Simulation summary

r2SCAN+rVV10 run on free-standing (100) slab of antipolar orthorhombic (Pbca) HfO2 with 6 cation layers, indexed on a 10.0 × 5.2 × 5.0 Å cell, with 1 HF taken up on each face per 26 Å² cell (remark: not checked against measurements; sensitive to the arrangement of H) finished: abs. face-to-face vacuum-level offset = 0.00 eV, ionization energy shift with respect to the bare film (referenced to the bulk band edge, average of both faces) = 0.43 eV